{"compound": "rutile TiO2 supercell (12 formula units) containing 2 oxygen vacancies and 4 Al substituting for Ti", "system": "relaxed to zero stress, lowest-energy configuration sampled", "method": "r2SCAN+rVV10", "remark": "not checked against measurements", "energy relative to 0.667 rutile TiO2 + 0.167 corundum Al2O3 [meV per formula unit]": 280.4}